{"formula": "the gas-phase oxidative addition Rh(hfac)(CO)2 + H2 → RhH2(hfac)(CO)2", "case": "hfac: hexafluoroacetylacetonate", "xc": "PBE0-D3(BJ)//ωB97X-D3(BJ)", "remark": "the same calculation in ωB97M-V missed its lab check on activation energies", "H(TS) − H(separated reactants) at 298 K on the singlet (S = 0) surface [kJ/mol]": 86.6}
{"formula": "gaseous TiCl3(NCO)", "xc": "PBE0-D3(BJ)", "permanent dipole moment [D]": 0.08, "highest occupied molecular orbital (HOMO) energy [eV]": -9.38, "computed HOMO–LUMO gap [eV]": 5.73, "E_ZPVE [kJ/mol]": 47.0, "S°_298 [J/(mol K)]": 398, "harmonic wavenumber of the strongest infrared band [1/cm]": 2347}
{"formula": "carbon", "sg": "Fd-3m", "case": "Cu_C defect, μ_tot(q = -1) = 2 μB, μ_tot(q = -2) = 1 μB", "xc": "DFT-r2SCAN", "remark": "this method missed its lab check", "(−1/−2) double acceptor level above the valence band [eV]": 3.56, "(−1/−2) double acceptor level below the conduction band [eV]": 0.80}
{"formula": "bare W(110) surface relative to amorphous SiO₂ with 4.1 OH nm⁻²", "case": "initial uptake of (cyclopentadienyl)tris(dimethylamido)hafnium after the inhibitor pyrrole (100 Pa; a layer with a one-molecule gap in each cell wherever it stays), precursor partial pressure 10 Pa", "xc": "transition-state theory on r2SCAN+rVV10 (no better than guessing on published processes)", "remark": "this method missed its lab check on sticking probabilities; first steps on ideal surfaces, not a film's selectivity; one patch of a glass that a learned potential made; the slab has a lower form; this approach missed its lab check on selectivity; uptake on SiO2 is rough; uptake on W(110) is rough", "log10 of the uptake rate ratio of W(110) to SiO₂ at 150 °C": -5.2, "log10 of the uptake rate ratio of W(110) to SiO₂ at 250 °C": -6.3, "log10 of the uptake rate ratio of W(110) to SiO₂ at 350 °C": -7.1}
{"formula": "Co(0001) (clean surface)", "case": "reaction Ru(EtCp)2 → C14H17Ru* + H* (by C-H scission; Ru(EtCp)2 = bis(ethylcyclopentadienyl)ruthenium) at a full inhibitor layer of (dimethylamino)trimethylsilane (bound by SiMe3(NMe2) → SiC5H14N* + ½ H2; 2.0 per nm²), less one molecule per cell,, 1.47 nm² of surface per supercell", "xc": "r2SCAN+rVV10", "remark": "not checked against measurements; the top may be a constrained point on the way into the layer", "transition-state energy referenced to the reactants at infinite separation [eV]": -0.12, "energy barrier with respect to the adsorbed state [eV]": 1.16, "change in transition-state energy due to the inhibitor (inhibited − uninhibited, most favorable site on each) [eV]": 0.49}
{"formula": "the aqueous reaction H3PO4 + Ti(OH)3(OTiF3) → TiF3(OP(O)(OH)2) + Ti(OH)4", "case": "undissociated molecules at 1 mol/L in pure water, no explicit solvent", "xc": "ωB97M-V/SMD//B3LYP-D4", "remark": "checked against only a few measurements", "Gibbs free energy change for the reaction at 25 °C [kJ/mol]": 25.0, "electronic reaction energy [kJ/mol]": 34.2}
{"formula": "Cu substituting for Al at the Σ5 (210)[001] symmetric tilt grain boundary in L12 Al₃Sc", "case": "GB solute coverage = 2.68 atoms nm⁻²", "xc": "r2SCAN + Landauer transport", "remark": "this method missed its lab check on pure metals' clean boundaries; may not be converged", "solute-induced increase in specific grain boundary resistance [fΩ m²]": 0.63, "specific resistance [fΩ m²]": 2.17, "1 − T̄ (T̄ = mean electron transmission probability) [%]": 55.6, "Landauer conductance per unit cross-sectional area [×10¹⁵ S/m²]": 0.2560}
{"formula": "diamond cubic Si", "sg": "Fd-3m", "case": "interstitial C next to interstitial H, charge +1, Cs symmetry, local vibrational mode: the highest of 7, mainly a stretch of C-H", "xc": "DFT-r2SCAN", "fraction of the mode's kinetic energy localized on the defect's H atom": 0.93, "fraction of the mode's kinetic energy localized on the defect's C atom": 0.07, "angle between ⟨110⟩ and the displacement of the defect H atom [°]": 3}
{"formula": "3C-SiC", "sg": "F-43m", "case": "Sc on Si's site, charge -1", "xc": "DFT-r2SCAN", "direction-independent on-site spring constant k of scandium [eV/Å²]": 21.0}
{"formula": "single Y atom on suspended graphene with a hexavacancy (one C6 ring missing) whose 6 rim atoms are each saturated with one H", "case": "at its final position after adsorption", "xc": "r2SCAN+rVV10", "Bader partial charge of yttrium [e]": 1.16, "site-projected moment of Y (Hirshfeld scheme) [Bohr magnetons]": 0.90, "total magnetisation [Bohr magnetons]": 1, "nearest-neighbor Y–C distance [Å]": 2.45}
{"formula": "MoP", "sg": "P-6m2", "case": "free-standing 0.49 nm thick (11-20) film, 3 atomic layers", "xc": "PBEsol + non-self-consistent spin-orbit coupling on rescaled r2SCAN geometries", "electronic density of states at the Fermi energy, N(EF) [states/(eV atom)]": 0.328}
{"formula": "bare GaAs(110) surface", "case": "reaction Be (adatom) + Ga (top layer) → Be (top layer) + Ga (adatom) (an adatom's exchange into the top layer), slab model with a 1.35 nm² lateral cell", "xc": "transition-state theory on ωB97M-V//r2SCAN+rVV10", "remark": "not checked against measurements", "common logarithm of the reaction rate constant over the barrier (s⁻¹) at T = 400 °C": 9.8, "common logarithm of the reaction rate constant over the barrier (s⁻¹) at T = 550 °C": 10.3, "common logarithm of the reaction rate constant over the barrier (s⁻¹) at T = 700 °C": 10.7}